First-principles data

Crystal & Symmetry & Method & Magnetization M [Bohr magnetons per atom] \\
\hline
monoclinic FeCuAsI & P2₁ & r²SCAN+rVV10 & 0.0 \\
orthorhombic Ni₃Pd₁₃ & Amm2 & DFT (r2SCAN) & 0.5 \\
triclinic NiZrSe₅ & P1̄ & r²SCAN+rVV10 & 0.0 \\
orthorhombic FeCrO₃ & Pnma & r²SCAN+U & 0.0 \\
monoclinic NiPd₂O₃ & Cm & r²SCAN+U & 0.0 \\
monoclinic VSbP & Cm & r²SCAN+rVV10 & 0.0 \\
hexagonal PaPt₂Sn & P6₃/mmc & DFT (LDA) & 0.0 \\
orthorhombic CaFeO₃ (calcium ferrate(IV)) & Pnma & r²SCAN+U & 0.8 \\